Calculated properties

Task: estimate the r2SCAN+D3(BJ) result for orthorhombic ordered Ta$_3$Te$_{1.5}$S$_{0.5}$ [Amm2] (at 2 GPa).
Answer: maximum first-shell bond length around tantalum 3.402 Å and ΔV/V -3.188 %

Q: What does PBEsol give for PdHgIn4 [P4/mmm] (remark: without LO-TO splitting)?
A: The highest phonon wavenumber at q = 0 (without LO–TO splitting) is 161 1/cm.

Task: estimate the EAM (force field) result for Co7Ag [P-6m2] (+2.4% uniaxial strain along [11-20]).
Answer: mean atomic volume 12 Å3/atom

Q: What does PBEsol give for tetragonal Ta$_2$FeIr$_2$NiZn$_2$ [P$\bar{4}$m2]?
A: The heat of formation is -0.4 eV atom⁻¹.